Computed values

* Mn3Fe2IrPt4 (P4/mmm): PBE magnetic moment per atom 0.00 Bohr magnetons per atom
* Br6 S2 Ti3 (P$\bar{3}$m1, trigonal), double counting: following, kelvin: 600: PBEsol+DMFT at 600 K, paramagnetic DMFT gap in the paramagnetic phase 0.0 eV, DMFT mass enhancement 1/Z 1.7, γ$_{DMFT}$ per f.u. 52.3 mJ/(mol K²), maximum persistent local moment μ$_{loc}$ (one Cartesian component, paramagnetic DMFT) 0.5 μ_B, largest equal-time local moment along one axis in DMFT 1.45 μ_B
* Al1 As5 Ga4 (I$\bar{4}$, tetragonal): DD-r2SCANH with spin-orbit coupling calculated bandgap energy 1.63 eV [observed: Al0.2Ga0.8As (alloy, F-43m): band gap = 1.7 eV (film, host layers of quantum well solar cell)]
* BaBeSi (P63/mmc): r2SCAN enthalpy of formation -0.23 eV per atom